r2SCAN meta-GGA predicts that MnFeAlS4 (P4_122) has an energy of formation of -0.94 eV/atom.
r2SCAN meta-GGA predicts that BaAu6Sn2 (P4/mmm) has a computed band gap with spin-orbit coupling of 0.00 eV.